First-principles data

Zr4CN (space group Imma), (101) slab, top layer half a layer of C, then 4 Zr by r²SCAN => surface energy γ 2.19 J m⁻²
TiO2-II, substitutional aluminum impurity at the titanium site (Al_Ti) by r2SCAN with HSE06 band edges => ZPL position for electron capture by a center of charge 0 3.50 eV, Franck–Condon relaxation energy on electron trapping by the 0 charge state 1.06 eV, avg. phonon energy (e⁻ capture at q = 0) 61 meV, lower-bound Huang-Rhys factor for capture of an electron by the defect with charge 0 17.3, classical barrier for nonradiative electron capture in the 0 charge state 1.41 eV, vertical emission energy for radiative electron capture by the 0 state 2.44 eV